DFT results

RPBE predicts that Mn diffusion along the coincidence interface of Cu(111) with Al-terminated α-Al2O3(0001) (matched at 13:4 surface cells, rotated by 13.9°, Al2O3 strained by -4.2% and -4.2%) (remark: the same calculation in r2SCAN missed its lab check; an idealized interface; the cell's two interfaces act on each other across the thin layer) has a migration barrier of the pair of substitutional Mn and a vacancy on Cu sites (along [-101]) of 1.54 eV, a migration barrier of the pair of substitutional Mn and a vacancy on Cu sites (along [1-21]) of 1.54 eV, a migration barrier of the Mn interstitial or interstitialcy (along [-101]) of 1.04 eV and a migration barrier of the Mn interstitial or interstitialcy (along [1-21]) of 1.04 eV.

r2SCAN meta-GGA predicts that diffusion of Mn along the Cu(111)–TaN(0001) coincidence boundary, with N-terminated WC-type TaN (matched at 4:3 surface cells, rotated by 30°, TaN strained by -0.6% and -0.6%) (remark: this method missed its lab check; an idealized interface) has a migration barrier of the pair of substitutional Mn and a vacancy on Cu sites (along [-101]) of 0.80 eV and a migration barrier of the pair of substitutional Mn and a vacancy on Cu sites (along [1-21]) of 0.80 eV.